Simulation summary

1. monoclinic ZrO2 (P21/c), Cl on O's site next to interstitial H, charge +1, spin 1/2, on the O site with 3 Zr at a mean 2.09 Å, about C1 symmetry, nucleus: O with 1 H at 0.97 Å and 3 Zr at 2.21 to 2.27 Å, 2.27 Å from the atom with the most spin: r2SCAN on HSE06 geometries (remark: this charge is never the stable one) nuclear quadrupole coupling constant of ¹⁷O -5.74 MHz, Voronoi spin population of the atom 0.022 electrons
2. cubic Mo (molybdenum) (Im-3m), Cu-P pair (Cu on Mo's site and P on Mo's site), 4.45 Å pair in a 108-site cell, parent sites 4.46 Å apart, 2 host atoms common to both first shells: r²SCAN (remark: this method missed its lab check on indium's pairs in Cu and Ag; may not be converged with the k-mesh) binding energy E_b (positive values indicate an attractive interaction) 0.016 eV